Simulation summary

ordered Hf<sub>0.5</sub>Ti<sub>1.5</sub>CN [P4mm, No. 99], (110)-oriented surface, 4.4 Å thick film
functional: r2SCAN+SOC
remark: doubtful: it includes the strain energy of another functional's geometry
surface energy: 1.65 J/m2

SrNi<sub>2</sub>F<sub>6</sub> (strontium nickel fluoride) [P-31m, No. 162], (11-20)-oriented surface, 5.2 Å thick film
functional: HSE06
surface energy: 0.56 J/m2